## pristine Al(111) after an uptake of 10.9 O atoms nm⁻², recoil ejection of O from the surface, O sitting 0.02 Å below the top atom, 3-fold coordinated to substrate Al, one run after a 10.81 eV kick straight out along the normal, lateral cell area 0.83 nm², 0 K
r2SCAN molecular dynamics results
outward normal displacement of O at t = 4.82 fs: 0.54 Å
outward normal displacement of O at t = 10.29 fs: 1.07 Å
outward normal displacement of O at t = 15.91 fs: 1.51 Å
outward normal displacement of O at t = 24.4 fs: 2.04 Å
outward normal displacement of O at t = 34.61 fs: 2.57 Å
outward normal displacement of O at t = 44.48 fs: 3.01 Å

## fluorinated monoclinic HfO2(-111), with 18.3 F per nm², recoil ejection of O from the surface, kick 50° from the outward normal at a random open azimuth to the O atom, which has 3 O-Hf bonds to the surface and lies 1.84 Å below the highest atom, 1.31 nm² cell at 0 K, one trajectory after a recoil of 14.48 eV
r2SCAN molecular dynamics results
outward normal displacement of O at t = 6.29 fs: 0.53 Å
outward normal displacement of O at t = 12.75 fs: 1.03 Å
outward normal displacement of O at t = 20.53 fs: 1.51 Å
outward normal displacement of O at t = 30.8 fs: 2.04 Å
outward normal displacement of O at t = 41.67 fs: 2.52 Å
outward normal displacement of O at t = 54.49 fs: 3.00 Å